Within RPBE, Ta at the Σ11 (332)[1-10] symmetric tilt grain boundary in bcc Mo (one solute atom per 0.93 nm²) (remark: only its sign in r2SCAN was checked against measurements) is found to have a Rice-Wang change in the work of separation per solute atom (negative if embrittling) (solute at its most stable site on either fracture surface) of 0.11 eV.